DFT results

Zn8Bi3Sb13 (zinc bismuth antimonide) in P1 | r2SCAN+rVV10 | magnetization M 0.00 Bohr magnetons per atom
Cs2Tl2PdSn2Te9 in P4_2/mcm | r2SCAN+rVV10 | bulk elastic modulus 23 GPa
Rb2Tl2PbO6 (rubidium thallium lead oxide) in C2/m | r²SCAN | magnetization M 0.00 Bohr magnetons per atom
pyrite-type PtP2 in Pa-3, temperature: 600, bands: hse06, carriers: electrons, doping: 21 | strained cells' stresses (r2SCAN) | longitudinal (P-wave) modulus fed into AMSET 369 GPa
KTlSe (potassium thallium selenide) in P3m1 | r2SCAN+rVV10 | mean atomic volume 33.7 Å^3/atom
ordered Mg0.75Zn0.25O in Pm-3m | HSE | theoretical smallest direct gap 5.29 eV | mass per unit volume 4.46 g/cm3 | ΔE vs. competing phases 30 meV per atom
ordered Hg0.25Zn0.75Se in Pmn2_1, (010) surface plane | r2SCAN+rVV10 | ionization potential 5.82 eV
Na3Bi4O4Cl7 in I4/mmm | r2SCAN+rVV10 | bulk elastic modulus 47 GPa
WReB4 in P-6m2 | r2SCAN, with independent particles | imaginary refractive index k of the film at 193 nm 2.29 | n (film, λ = 193 nm) 2.24 | thickness needed to block 193 nm light to OD 3 45 nm
K2GeH2 in P-1, (001) surface plane | r²SCAN | E_surf 0.10 J m-2
V6O13 (vanadium oxide) in C2/m | r2SCAN+U | shear modulus of elasticity 74 GPa | modulus of elasticity 194 GPa
V2B2N2(BF4)F3 in P312 | r2SCAN+U+rVV10 | mean atomic volume 12.9 Å^3/atom
orthorhombic Co2P | the RPA on formation and cohesion (on r2SCAN's orbitals) | E_coh (RPA) 4.29 eV atom⁻¹
BiOF2 in P-1, (121) surface plane | r2SCAN+rVV10 (remark: may be polar) | E_surf 0.53 J m-2
InSiSe3 in R-3 | DD-RSH-CAM with spin-orbit coupling | theoretical excess of the smallest direct bandgap over the fundamental bandgap at the DD-RSH-CAM level 0.34 eV
PbNiO2 (lead nickel oxide) in C2/c | r2SCAN+U | mean atomic volume 17.9 Å^3/atom
NaNiVO4 (sodium nickel vanadium oxide) in R-3, (0001) surface plane | r²SCAN | E_surf 0.34 J m-2
Ra2SiO4 in Pnma | r²SCAN | bulk elastic modulus 76 GPa
Cu6Sc3In2AlO12 in P-31m, temperature: 300, grain: 50 | Boltzmann equation in PET-MAD, on a structure that the potential relaxed and DFT didn't | orientationally averaged κ_ph at T = 300 K from the BTE with MLIP force constants 13.86 W/mK | lattice thermal conductivity along the most conductive direction at 300 K from the Boltzmann transport equation with a machine-learned potential 14.45 W/mK | smallest eigenvalue of κ_lat (ML potential, phonon BTE, T = 300 K) 12.67 W/mK | MLIP-based Boltzmann-transport lattice thermal conductivity anisotropy (highest/lowest direction) at 300 K 1.14 | directionally averaged lattice thermal conductivity κ_L of the isotopically pure crystal at 300 K from the phonon BTE with an ML potential 14.13 W/mK | mean ratio of phonon linewidth to phonon frequency at 300 K from the Boltzmann equation with MLIP force constants 1.39 %
Sr2LaTa3O11 (strontium lanthanum tantalum oxide) in Pn-3, (110) surface plane, same orientation, cut at a different position | r²SCAN (remark: may be polar) | E_surf 1.28 J m-2
TlIn3Te4 in I422 | r²SCAN | mean atomic volume 33.7 Å^3/atom
CsLu(SeO3)I2 in P2_1/m, temperature: 300 | r²SCAN | κ_ph ∥ c (300 K, BTE, r2SCAN) 0.33 W/mK
ordered W0.25Mo0.75 in Fm-3m | r²SCAN | mean atomic volume 15.7 Å^3/atom
MgMn2F6 (magnesium manganese fluoride) in R3 | r2SCAN+U | mean atomic volume 13.5 Å^3/atom